First-principles data

r2SCAN+rVV10 predicts that the reaction O-Fe(iPr-amd)* + H2O + H2O → O-Fe(OH)* + HiPr-amd + H2O (co-reactant's ligand exchange; following O-H* + Fe(iPr-amd)2 → O-Fe(iPr-amd)* + HiPr-amd; the grafted Fe is bonded to one O and one OH of the surface; iPr-amd = N,N'-diisopropylacetamidinato) on silanol-terminated SiO₂(101) in the α-cristobalite structure, αOH = 4.9 OH/nm² (single silanols only) (1.63 nm² cell) has a TS bond length of the longer of the two Fe–N bonds that are cleaved of 2.33 Å and a νi(TS), lower bound of 1003 cm^-1.